compound  symmetry  case  method  result
PtGe2 (platinum digermanide)  Fm-3m  -  HSE03  lowest optical phonon at the zone centre (negative if imaginary) 164.8 cm⁻¹
InSn3  I4/mmm  -  hybrid DFT (HSE06)  energy of formation 0.1 eV/atom
BaSi2 (barium silicide)  P6/mmm  -1% biaxial strain in the (11-20) plane  hybrid DFT (HSE06)  density of states within about 0.2 eV of the Fermi level 0.512 states/eV per atom; mean Fermi velocity 6.666 10⁵ m/s; energy relative to the unstrained cell -0.077 meV/atom; mean in-plane stress, positive in tension -0.401 GPa
Cr3N2  R-3m  -  DFT (r2SCAN)  lowest optical phonon at the zone centre (negative if imaginary) 160.6 cm⁻¹
CuO (copper monoxide)  P42/mmc  +2.4% uniaxial strain along [001]  PBEsol+DMFT  largest lasting moment of a d shell in the paramagnet 0.833 μB; largest instantaneous moment of a d shell 0.937 μB
Cu3Rh2Pt  P3m1  -  DFT (r2SCAN)  resistivity times mean free path, ρλ (along c) 10.51 10⁻¹⁶ Ω m²
Sr3PbS4  P4/mmm  -  DD-RSH-CAM  calculated smallest direct gap 2.275 eV
Na4Ag2Br3Cl3  Amm2  -  DFT-PBEsol  volume 23 Å³/atom
Ba3As2P4N8O6  P-1  -  DFT-PBEsol  volume 14 Å³/atom
B2 RuAl  Pm-3m  +3% shear strain between [001] and [110]  TM  density of states within about 0.2 eV of the Fermi level 0.787 states/eV per atom; mean Fermi velocity 5.569 10⁵ m/s; energy relative to the unstrained cell 5.225 meV/atom; shear stress 4.229 GPa
LaCuZn2Al  Imm2  -  DFT-PBEsol  density of states within about 0.2 eV of the Fermi level 0.737 states/eV per atom; shear modulus (Hill average) 28.20 GPa; Young's modulus (Hill average) 76.08 GPa; Drude plasma energy (mean over directions) 4.654 eV; resistivity times mean free path, ρλ (mean over directions) 11.84 10⁻¹⁶ Ω m²; Poisson's ratio (Hill average) 0.349
Ba3CoO6  C2/m  on the lattice of Ba3IrO6  DFT-PBEsol  lowest optical phonon at the zone centre (negative if imaginary) 66.30 cm⁻¹
Li2LaBiS4  P2/m  -  DFT-PBEsol  bulk modulus 46 GPa
AuAgSn  F-43m  -  DFT (LDA)  elastic constant C44 8.60 GPa; Poisson's ratio (Hill average) 0.472; longitudinal speed of sound in a polycrystal 3.144 km/s; transverse speed of sound in a polycrystal 0.719 km/s; elastic Debye temperature 88.52 K
In2GaPAs2  P3m1  -  PET-OMat-S (machine-learned potential)  energy of formation -0.2 eV/atom
hexagonal close-packed iridium  -  +3.6% biaxial strain in the (11-20) plane, other dimensions held  DFT (LDA)  density of states within about 0.2 eV of the Fermi level 1.330 states/eV per atom; mean Fermi velocity 4.893 10⁵ m/s